First-principles data

- Cu2HgTeI2 (space group Cmc21, no. 36): r²SCAN+rVV10, harmonic lowest optical phonon at Γ (negative if imaginary) by r2SCAN 20 cm⁻¹, highest phonon at Γ without the LO shift by r2SCAN 197 cm⁻¹, lowest phonon among the waves that double the cell (negative if imaginary) by r2SCAN 18 cm⁻¹, most imaginary phonon (negative, or 0 if there is none) by r2SCAN 0 cm⁻¹, top of the phonon spectrum by r2SCAN 197 cm⁻¹, mean phonon frequency by r2SCAN 97 cm⁻¹
- Ca2Al2Ge2Te (space group P3m1, no. 156): r²SCAN, harmonic lowest optical phonon at Γ (negative if imaginary) by r2SCAN 71 cm⁻¹, highest phonon at Γ without the LO shift by r2SCAN 309 cm⁻¹, lowest phonon among the waves that double the cell (negative if imaginary) by r2SCAN 35 cm⁻¹, most imaginary phonon (negative, or 0 if there is none) by r2SCAN 0 cm⁻¹, top of the phonon spectrum by r2SCAN 336 cm⁻¹, mean phonon frequency by r2SCAN 177 cm⁻¹
- titanium dioxide (space group C2/m, no. 12): r²SCAN, harmonic lowest optical phonon at Γ (negative if imaginary) by r2SCAN 47 cm⁻¹, highest phonon at Γ without the LO shift by r2SCAN 911 cm⁻¹, lowest phonon among the waves that double the cell (negative if imaginary) by r2SCAN 19 cm⁻¹, most imaginary phonon (negative, or 0 if there is none) by r2SCAN 0 cm⁻¹, top of the phonon spectrum by r2SCAN 912 cm⁻¹, mean phonon frequency by r2SCAN 397 cm⁻¹; vs experiment: TiO2 (rutile, P42/mnm): highest zone-centre phonon 826 cm⁻¹ (single crystal, B2g mode)
- FeCoSi (space group Pnma): r²SCAN, harmonic lowest optical phonon at Γ (negative if imaginary) by r2SCAN -15 cm⁻¹, highest phonon at Γ without the LO shift by r2SCAN 411 cm⁻¹, lowest phonon among the waves that double the cell (negative if imaginary) by r2SCAN 33 cm⁻¹, most imaginary phonon (negative, or 0 if there is none) by r2SCAN -15 cm⁻¹, top of the phonon spectrum by r2SCAN 411 cm⁻¹
- Cs2Ba4CuZn4Ge4Si25 (space group I-4): r²SCAN, harmonic lowest optical phonon at Γ (negative if imaginary) by r2SCAN 44 cm⁻¹, highest phonon at Γ without the LO shift by r2SCAN 426 cm⁻¹, lowest phonon among the waves that double the cell (negative if imaginary) by r2SCAN 42 cm⁻¹, most imaginary phonon (negative, or 0 if there is none) by r2SCAN 0 cm⁻¹, top of the phonon spectrum by r2SCAN 427 cm⁻¹, mean phonon frequency by r2SCAN 229 cm⁻¹
- ZnGa26N27 (zinc gallium nitride) (space group F-43m, no. 216), element: N: r²SCAN, harmonic lowest optical phonon at Γ (negative if imaginary) by r2SCAN 122 cm⁻¹, highest phonon at Γ without the LO shift by r2SCAN 702 cm⁻¹, lowest phonon among the waves that double the cell (negative if imaginary) by r2SCAN 74 cm⁻¹, most imaginary phonon (negative, or 0 if there is none) by r2SCAN 0 cm⁻¹, top of the phonon spectrum by r2SCAN 706 cm⁻¹, mean phonon frequency by r2SCAN 415 cm⁻¹
- YCd2AsSe2 (space group P-3m1): r²SCAN+rVV10, harmonic lowest optical phonon at Γ (negative if imaginary) by r2SCAN 15 cm⁻¹, highest phonon at Γ without the LO shift by r2SCAN 221 cm⁻¹, lowest phonon among the waves that double the cell (negative if imaginary) by r2SCAN 12 cm⁻¹, most imaginary phonon (negative, or 0 if there is none) by r2SCAN 0 cm⁻¹, top of the phonon spectrum by r2SCAN 247 cm⁻¹, mean phonon frequency by r2SCAN 121 cm⁻¹
- LaPd4AuSi (lanthanum palladium gold silicide) (space group P4/mmm, no. 123): r²SCAN, harmonic lowest optical phonon at Γ (negative if imaginary) by r2SCAN 68 cm⁻¹, highest phonon at Γ without the LO shift by r2SCAN 299 cm⁻¹, lowest phonon among the waves that double the cell (negative if imaginary) by r2SCAN 27 cm⁻¹, most imaginary phonon (negative, or 0 if there is none) by r2SCAN 0 cm⁻¹, top of the phonon spectrum by r2SCAN 314 cm⁻¹, mean phonon frequency by r2SCAN 135 cm⁻¹
- RaSmCdPSe2 (space group Cmcm, no. 63): r²SCAN+rVV10, harmonic lowest optical phonon at Γ (negative if imaginary) by r2SCAN 47 cm⁻¹, highest phonon at Γ without the LO shift by r2SCAN 305 cm⁻¹, lowest phonon among the waves that double the cell (negative if imaginary) by r2SCAN 26 cm⁻¹, most imaginary phonon (negative, or 0 if there is none) by r2SCAN 0 cm⁻¹, top of the phonon spectrum by r2SCAN 326 cm⁻¹, mean phonon frequency by r2SCAN 130 cm⁻¹
- Ca3Cu12MgO16 (space group Fm-3), element: Mg: r²SCAN, harmonic lowest optical phonon at Γ (negative if imaginary) by r2SCAN 124 cm⁻¹, highest phonon at Γ without the LO shift by r2SCAN 565 cm⁻¹, lowest phonon among the waves that double the cell (negative if imaginary) by r2SCAN 59 cm⁻¹, most imaginary phonon (negative, or 0 if there is none) by r2SCAN 0 cm⁻¹, top of the phonon spectrum by r2SCAN 580 cm⁻¹, mean phonon frequency by r2SCAN 320 cm⁻¹
- CsHf2Te3Se (space group P21/m, no. 11): r²SCAN+rVV10, harmonic lowest optical phonon at Γ (negative if imaginary) by r2SCAN -15 cm⁻¹, highest phonon at Γ without the LO shift by r2SCAN 203 cm⁻¹, lowest phonon among the waves that double the cell (negative if imaginary) by r2SCAN -14 cm⁻¹, top of the phonon spectrum by r2SCAN 208 cm⁻¹
- L10 TiIr: r²SCAN, harmonic lowest optical phonon at Γ (negative if imaginary) by r2SCAN 186 cm⁻¹, highest phonon at Γ without the LO shift by r2SCAN 199 cm⁻¹, lowest phonon among the waves that double the cell (negative if imaginary) by r2SCAN -90 cm⁻¹, most imaginary phonon (negative, or 0 if there is none) by r2SCAN -90 cm⁻¹, top of the phonon spectrum by r2SCAN 352 cm⁻¹
- BaAg2GeS4 (space group I-42m, no. 121): r²SCAN+rVV10, harmonic lowest optical phonon at Γ (negative if imaginary) by r2SCAN -14 cm⁻¹, highest phonon at Γ without the LO shift by r2SCAN 395 cm⁻¹, lowest phonon among the waves that double the cell (negative if imaginary) by r2SCAN 17 cm⁻¹, most imaginary phonon (negative, or 0 if there is none) by r2SCAN -14 cm⁻¹, top of the phonon spectrum by r2SCAN 414 cm⁻¹
- Zn3BeTe4 (zinc beryllium telluride) (space group Pmn21, no. 31): r²SCAN+rVV10, harmonic lowest optical phonon at Γ (negative if imaginary) by r2SCAN 45 cm⁻¹, highest phonon at Γ without the LO shift by r2SCAN 442 cm⁻¹, lowest phonon among the waves that double the cell (negative if imaginary) by r2SCAN 37 cm⁻¹, most imaginary phonon (negative, or 0 if there is none) by r2SCAN 0 cm⁻¹, top of the phonon spectrum by r2SCAN 454 cm⁻¹, mean phonon frequency by r2SCAN 165 cm⁻¹
- tin (space group I4/mmm, no. 139): r²SCAN+rVV10, harmonic lowest optical phonon at Γ (negative if imaginary) by r2SCAN 132 cm⁻¹, highest phonon at Γ without the LO shift by r2SCAN 164 cm⁻¹, lowest phonon among the waves that double the cell (negative if imaginary) by r2SCAN 27 cm⁻¹, most imaginary phonon (negative, or 0 if there is none) by r2SCAN 0 cm⁻¹, top of the phonon spectrum by r2SCAN 165 cm⁻¹, mean phonon frequency by r2SCAN 95 cm⁻¹; vs experiment: Sn (β-Sn, I41/amd): highest zone-centre phonon 132.5 cm⁻¹ (Γ5 mode, neutron scattering)
- Sr4W3S7 (strontium tungsten sulfide) (space group Fm-3m, no. 225): r²SCAN, harmonic lowest optical phonon at Γ (negative if imaginary) by r2SCAN 52 cm⁻¹, highest phonon at Γ without the LO shift by r2SCAN 341 cm⁻¹, lowest phonon among the waves that double the cell (negative if imaginary) by r2SCAN 42 cm⁻¹, most imaginary phonon (negative, or 0 if there is none) by r2SCAN 0 cm⁻¹, top of the phonon spectrum by r2SCAN 341 cm⁻¹, mean phonon frequency by r2SCAN 187 cm⁻¹
- Ti2GeO6 (space group I41/amd, no. 141): r²SCAN, harmonic lowest optical phonon at Γ (negative if imaginary) by r2SCAN 40 cm⁻¹, highest phonon at Γ without the LO shift by r2SCAN 743 cm⁻¹, lowest phonon among the waves that double the cell (negative if imaginary) by r2SCAN 5 cm⁻¹, most imaginary phonon (negative, or 0 if there is none) by r2SCAN 0 cm⁻¹, top of the phonon spectrum by r2SCAN 853 cm⁻¹, mean phonon frequency by r2SCAN 411 cm⁻¹
- ordered GeTe0.4S1.6 (space group I-4, no. 82): r²SCAN, harmonic lowest optical phonon at Γ (negative if imaginary) by r2SCAN 43 cm⁻¹, highest phonon at Γ without the LO shift by r2SCAN 399 cm⁻¹, lowest phonon among the waves that double the cell (negative if imaginary) by r2SCAN 29 cm⁻¹, most imaginary phonon (negative, or 0 if there is none) by r2SCAN 0 cm⁻¹, top of the phonon spectrum by r2SCAN 408 cm⁻¹, mean phonon frequency by r2SCAN 208 cm⁻¹
- CdZnTe2 (space group R3m): r²SCAN+rVV10, harmonic lowest optical phonon at Γ (negative if imaginary) by r2SCAN 33 cm⁻¹, highest phonon at Γ without the LO shift by r2SCAN 176 cm⁻¹, lowest phonon among the waves that double the cell (negative if imaginary) by r2SCAN 25 cm⁻¹, most imaginary phonon (negative, or 0 if there is none) by r2SCAN 0 cm⁻¹, top of the phonon spectrum by r2SCAN 195 cm⁻¹, mean phonon frequency by r2SCAN 113 cm⁻¹
- CsRbHf4Zr4N10 (space group P2/m, no. 10): r²SCAN+rVV10, harmonic lowest optical phonon at Γ (negative if imaginary) by r2SCAN 53 cm⁻¹, highest phonon at Γ without the LO shift by r2SCAN 651 cm⁻¹, lowest phonon among the waves that double the cell (negative if imaginary) by r2SCAN 24 cm⁻¹, most imaginary phonon (negative, or 0 if there is none) by r2SCAN 0 cm⁻¹, top of the phonon spectrum by r2SCAN 664 cm⁻¹, mean phonon frequency by r2SCAN 322 cm⁻¹
- CsNbTeO6 (space group Imma): r²SCAN, harmonic lowest optical phonon at Γ (negative if imaginary) by r2SCAN -99 cm⁻¹, highest phonon at Γ without the LO shift by r2SCAN 896 cm⁻¹, lowest phonon among the waves that double the cell (negative if imaginary) by r2SCAN -91 cm⁻¹, most imaginary phonon (negative, or 0 if there is none) by r2SCAN -99 cm⁻¹, top of the phonon spectrum by r2SCAN 907 cm⁻¹
- Si7N8 (space group Imm2): r²SCAN, harmonic lowest optical phonon at Γ (negative if imaginary) by r2SCAN 141 cm⁻¹, highest phonon at Γ without the LO shift by r2SCAN 1033 cm⁻¹, lowest phonon among the waves that double the cell (negative if imaginary) by r2SCAN 70 cm⁻¹, most imaginary phonon (negative, or 0 if there is none) by r2SCAN 0 cm⁻¹, top of the phonon spectrum by r2SCAN 1088 cm⁻¹, mean phonon frequency by r2SCAN 578 cm⁻¹
- L12 TiAl3 (space group Pm-3m): r²SCAN, harmonic lowest optical phonon at Γ (negative if imaginary) by r2SCAN 272 cm⁻¹, highest phonon at Γ without the LO shift by r2SCAN 360 cm⁻¹, lowest phonon among the waves that double the cell (negative if imaginary) by r2SCAN 184 cm⁻¹, most imaginary phonon (negative, or 0 if there is none) by r2SCAN 0 cm⁻¹, top of the phonon spectrum by r2SCAN 367 cm⁻¹, mean phonon frequency by r2SCAN 260 cm⁻¹
- Hg2Ta2O7 (mercury tantalum oxide) (space group Fd-3m, no. 227): r²SCAN, harmonic lowest optical phonon at Γ (negative if imaginary) by r2SCAN 43 cm⁻¹, highest phonon at Γ without the LO shift by r2SCAN 904 cm⁻¹, lowest phonon among the waves that double the cell (negative if imaginary) by r2SCAN 41 cm⁻¹, most imaginary phonon (negative, or 0 if there is none) by r2SCAN 0 cm⁻¹, top of the phonon spectrum by r2SCAN 907 cm⁻¹, mean phonon frequency by r2SCAN 302 cm⁻¹
- Ba6SrCuSn8O24 (space group Amm2, no. 38), element: Cu: harmonic phonons (r²SCAN, with PBEsol+U's Born charges) lowest optical phonon at Γ (negative if imaginary) by r2SCAN 77 cm⁻¹, highest phonon at Γ without the LO shift by r2SCAN 754 cm⁻¹, lowest phonon among the waves that double the cell (negative if imaginary) by r2SCAN 45 cm⁻¹, most imaginary phonon (negative, or 0 if there is none) by r2SCAN 0 cm⁻¹, top of the phonon spectrum by r2SCAN 760 cm⁻¹, mean phonon frequency by r2SCAN 301 cm⁻¹
- Ti13Sn8N7 (titanium tin nitride) (space group R-3m, no. 166): r²SCAN, harmonic lowest optical phonon at Γ (negative if imaginary) by r2SCAN 22 cm⁻¹, highest phonon at Γ without the LO shift by r2SCAN 571 cm⁻¹, lowest phonon among the waves that double the cell (negative if imaginary) by r2SCAN 12 cm⁻¹, most imaginary phonon (negative, or 0 if there is none) by r2SCAN 0 cm⁻¹, top of the phonon spectrum by r2SCAN 571 cm⁻¹, mean phonon frequency by r2SCAN 265 cm⁻¹
- LiLaPd6B (space group F-43m), element: Li: r²SCAN, harmonic lowest optical phonon at Γ (negative if imaginary) by r2SCAN 81 cm⁻¹, highest phonon at Γ without the LO shift by r2SCAN 507 cm⁻¹, lowest phonon among the waves that double the cell (negative if imaginary) by r2SCAN 60 cm⁻¹, most imaginary phonon (negative, or 0 if there is none) by r2SCAN 0 cm⁻¹, top of the phonon spectrum by r2SCAN 525 cm⁻¹, mean phonon frequency by r2SCAN 177 cm⁻¹
- La2AgPO2 (space group P63/mmc, no. 194): r²SCAN, harmonic lowest optical phonon at Γ (negative if imaginary) by r2SCAN 57 cm⁻¹, highest phonon at Γ without the LO shift by r2SCAN 544 cm⁻¹, lowest phonon among the waves that double the cell (negative if imaginary) by r2SCAN 31 cm⁻¹, most imaginary phonon (negative, or 0 if there is none) by r2SCAN 0 cm⁻¹, top of the phonon spectrum by r2SCAN 544 cm⁻¹, mean phonon frequency by r2SCAN 207 cm⁻¹
- SrLaAlTiO6 (space group P4mm, no. 99): r²SCAN, harmonic lowest optical phonon at Γ (negative if imaginary) by r2SCAN 97 cm⁻¹, highest phonon at Γ without the LO shift by r2SCAN 733 cm⁻¹, lowest phonon among the waves that double the cell (negative if imaginary) by r2SCAN -137 cm⁻¹, most imaginary phonon (negative, or 0 if there is none) by r2SCAN -137 cm⁻¹, top of the phonon spectrum by r2SCAN 865 cm⁻¹
- Lu2UO6 (space group P42/mnm): r²SCAN, harmonic lowest optical phonon at Γ (negative if imaginary) by r2SCAN 70 cm⁻¹, highest phonon at Γ without the LO shift by r2SCAN 744 cm⁻¹, lowest phonon among the waves that double the cell (negative if imaginary) by r2SCAN 41 cm⁻¹, most imaginary phonon (negative, or 0 if there is none) by r2SCAN 0 cm⁻¹, top of the phonon spectrum by r2SCAN 744 cm⁻¹, mean phonon frequency by r2SCAN 311 cm⁻¹
- Ca2PbSnSi2O10 (space group P-1, no. 2): r²SCAN, harmonic lowest optical phonon at Γ (negative if imaginary) by r2SCAN 100 cm⁻¹, highest phonon at Γ without the LO shift by r2SCAN 937 cm⁻¹, lowest phonon among the waves that double the cell (negative if imaginary) by r2SCAN 46 cm⁻¹, most imaginary phonon (negative, or 0 if there is none) by r2SCAN 0 cm⁻¹, top of the phonon spectrum by r2SCAN 1014 cm⁻¹, mean phonon frequency by r2SCAN 413 cm⁻¹
- La17ScZn17GeSi18 (space group Pmm2), element: Sc: r²SCAN, harmonic lowest optical phonon at Γ (negative if imaginary) by r2SCAN 62 cm⁻¹, highest phonon at Γ without the LO shift by r2SCAN 355 cm⁻¹, lowest phonon among the waves that double the cell (negative if imaginary) by r2SCAN 40 cm⁻¹, most imaginary phonon (negative, or 0 if there is none) by r2SCAN 0 cm⁻¹, top of the phonon spectrum by r2SCAN 356 cm⁻¹, mean phonon frequency by r2SCAN 167 cm⁻¹